KSrAu2Al2 (space group Cm); PBE; mean distance from the Sr site to its 16 nearest neighbours 3.570 Å